[DFT-LDA] Mg2SrH6 (space group P-31m), (11-20) biaxial strain, ε∥ = -2.25%, ε⊥ = 0: E(ε) − E(0) = 3.728 meV per atom, average in-plane stress (tensile positive) = -2.246 GPa
[r2SCAN+D3(BJ)] rhombohedral NbKO3, biaxially strained by -1% in the (11-20) plane: E(ε) − E(0) = 2.178 meV per atom, average in-plane stress (tensile positive) = -2.720 GPa
[HSE] AlGa3N3As (space group Pm), biaxially strained by +2.4% in the (001) plane: E(ε) − E(0) = 13.71 meV per atom, average in-plane stress (tensile positive) = 6.593 GPa
[HSE] FeCo2AlC (space group P4/mmm), -1% biaxial strain in the (100) plane (remark: doubtful: the reference from which the result counts may be unsound): E(ε) − E(0) = -23.91 meV per atom, average in-plane stress (tensile positive) = -6.595 GPa
[r2SCAN+D3(BJ)] InSe (space group C2/m), -4.5% axial strain along [001] at fixed cross-section (remark: doubtful: it relaxed to a cell whose proportions differ from the given one's by over 8%): E(ε) − E(0) = 5.198 meV per atom, σ_uniaxial (tensile > 0) = -1.431 GPa
[EAM (force field)] L12 Pt3Ag (space group Pm-3m), +1.6% uniaxial strain along [001]: E(ε) − E(0) = 1.504 meV per atom, σ_uniaxial (tensile > 0) = 1.976 GPa
[r²SCAN] Cu8PtNi (space group P4/m), biaxially strained by +1.6% in the (001) plane: E(ε) − E(0) = 2.375 meV per atom, average in-plane stress (tensile positive) = 1.849 GPa
[PET-OMAD-S (machine-learned potential)] Sc2AlGaN4 (space group C2/m), +2.4% biaxial strain in the (001) plane, other dimensions held: E(ε) − E(0) = 17.33 meV per atom, average in-plane stress (tensile positive) = 10.86 GPa
[rigid-ion Morse (force field)] ZrGeO4 (space group Cmmm), -2.25% biaxial strain in the (010) plane, other dimensions held: E(ε) − E(0) = 29.26 meV per atom, average in-plane stress (tensile positive) = -20.05 GPa
[MACE-MPA-0 (machine-learned potential)] NiIrMnV (space group Pmmm), uniaxial [100] strain of -2%: E(ε) − E(0) = 3.004 meV per atom, σ_uniaxial (tensile > 0) = -3.488 GPa
[GFN1-xTB (tight binding)] ZB InP, uniaxial [110] strain of +2.4%: E(ε) − E(0) = 3.336 meV per atom, σ_uniaxial (tensile > 0) = 1.690 GPa
[GGA-PBEsol] Al4P2AsSb (space group R3m), biaxially strained by +3% in the (0001) plane: E(ε) − E(0) = 18.88 meV per atom, average in-plane stress (tensile positive) = 4.197 GPa
[MACE-MPA-0 (machine-learned potential)] 2H-AlAgO2, strained +1.12% in shear between [11-20] and [0001]: E(ε) − E(0) = 0.146 meV per atom, shearing stress (τ) = 0.358 GPa
[r²SCAN] Zn2GeTe4 (space group I-42m), uniaxial [100] strain of +1.5%: E(ε) − E(0) = 0.733 meV per atom, σ_uniaxial (tensile > 0) = 0.509 GPa
[PET-MAD-S 1.6 (machine-learned potential)] Ba6SrCa2Zn3 (space group Cmm2), -1.5% biaxial strain in the (001) plane: E(ε) − E(0) = 1.908 meV per atom, average in-plane stress (tensile positive) = -0.491 GPa
[CHGNet 0.3.0+D3(BJ) (machine-learned potential)] ordered Ga0.25Al0.75N (space group R3m), biaxially strained by +2% in the (0001) plane: E(ε) − E(0) = 10.09 meV per atom, average in-plane stress (tensile positive) = 7.133 GPa
[r²SCAN] GaAgSe2 (space group P-4m2), uniaxial [110] strain of +0.8%: E(ε) − E(0) = 0.127 meV per atom, σ_uniaxial (tensile > 0) = 0.224 GPa
[PET-OMat-S (machine-learned potential)] NaCaLaF6 (space group P3), -1% biaxial strain in the (0001) plane: E(ε) − E(0) = 1.005 meV per atom, average in-plane stress (tensile positive) = -1.185 GPa
[HSE] ZnRhV (space group P4/nmm), biaxially strained by -3% in the (001) plane: E(ε) − E(0) = 25.10 meV per atom, average in-plane stress (tensile positive) = -10.03 GPa
[r²SCAN] ordered Cd0.6Hg0.4Se (space group R3m), (10-10) biaxial strain, ε∥ = +1%, ε⊥ = 0: E(ε) − E(0) = 2.047 meV per atom, average in-plane stress (tensile positive) = 1.096 GPa
[r²SCAN] VYO4 (space group I41/amd), biaxially strained by -3% in the (001) plane: E(ε) − E(0) = 20.86 meV per atom, average in-plane stress (tensile positive) = -8.855 GPa
[PET-OMAD-S+D3(BJ) (machine-learned potential)] BSeCl (space group Amm2), uniaxial [010] strain of +1% (remark: doubtful: it relaxed to a cell whose proportions differ from the given one's by over 8%): E(ε) − E(0) = 0.103 meV per atom, σ_uniaxial (tensile > 0) = 0.163 GPa
[HSE] Ga4B2As3Sb3 (space group P3m1), +1.5% biaxial strain in the (0001) plane: E(ε) − E(0) = 4.436 meV per atom, average in-plane stress (tensile positive) = 2.034 GPa
[r²SCAN] Y2BaO4 (space group Fd-3m), biaxially strained by +1.5% in the (110) plane: E(ε) − E(0) = 3.900 meV per atom, average in-plane stress (tensile positive) = 2.536 GPa